ordered Zr0.5Ti0.5O2 in I-4m2, [110] axis strained uniaxially by +1% / rigid-ion Morse (force field) / lowest optical phonon at the zone centre (negative if imaginary): 204.5 cm⁻¹
B19 MoIr in Pmma, -2% uniaxial strain along [010] / SevenNet-0 (machine-learned potential) / energy relative to the unstrained cell: 4.244 meV/atom / uniaxial stress, positive in tension: -4.875 GPa